Computed values

We ran DFT-r2SCAN on MnP-type PdSn (+1.6% [010] uniaxial strain, lateral dimensions fixed) and found that its average nearest-neighbor distance is 2.677 Å, its d$_{min}$(Sn–first shell) is 2.677 Å and its d$_{max}$ from Sn to its first coordination shell is 2.828 Å.
When Nb$_3$CrAl$_2$Si$_2$ (space group P3m1) is calculated with DFT-r2SCAN, the lowest q = 0 optical phonon frequency ν$_{opt}$ (minus sign if imaginary) is 105.0 cm^-1.